Computed values

We ran DFT-HSE06 on RuLa₃Mg in Pm3̄m (ε_biax = -0.5% in the (001) plane) and found that its calculated bandgap is 0.00 eV.
When AuAgLa₄Si₄ in Cm is calculated with BEEF-vdW, the calculated bandgap is 0.00 eV.
When C₄H₅N₃O₂ in P1 (under 1.5 GPa) is calculated with r²SCAN+D4, the calculated bandgap is 2.35 eV.
When C₆H₈N₁₀O₁₀ in P1̄ (ε_biax = +0.8% in the (010) plane) is calculated with B3PW91, the calculated bandgap is 3.91 eV.